Computed values

crystal, case, theory, remark, nuclear quadrupole coupling constant C_Q of ¹⁷O [MHz]
"a-InGaZnO4 (low density, 5.24 g/cc)", "O atom (bonded to 3 In and 1 Ga at 2.08 to 2.17 Å), quenched sample no. 7, free of defects", LAK on r²SCAN geometries, such values missed their lab check; a learned potential made the glass, -2.47